{"compound": "ScCo2Ga", "space_group": "Fm-3m", "system": "no spin", "method": "r2SCAN", "formation enthalpy [eV per atom]": -0.34}
{"compound": "Nb3InBi", "space_group": "I4mm", "method": "r2SCAN+rVV10", "average volume per atom [Å³ per atom]": 19.9}
{"compound": "CaNiScO4", "space_group": "C2/c", "method": "r2SCAN+U", "ρ [g/cm3]": 3.80, "energy relative to competing phases [meV/atom]": 198}
{"compound": "Fe2S3 (ferric sulfide)", "space_group": "Cc", "method": "r2SCAN", "calculated energy gap [eV]": 0.94}
{"compound": "Na2CuO2", "space_group": "Cmc2_1", "method": "r2SCAN+U", "max. atomic moment [μB]": 0.62, "net magnetization [T]": 0.00, "energetic preference for ferromagnetism over the lowest-lying alternative ordering [meV per magnetic atom]": -7}
{"compound": "MnCoGe4", "space_group": "I4/m", "method": "r2SCAN", "formation enthalpy [eV per atom]": 0.04}
{"compound": "WSeF2", "space_group": "P4/mbm", "method": "r2SCAN+U+rVV10", "max. atomic moment [μB]": 1.20, "net magnetization [T]": 0.00, "absolute spin polarisation at the Fermi level [%]": 0.00, "energetic preference for ferromagnetism over the lowest-lying alternative ordering [meV per magnetic atom]": -29}
{"compound": "Re3HSe4 (110)", "space_group": "C2/m", "method": "r2SCAN+rVV10", "surface formation energy [J/m²]": 0.37}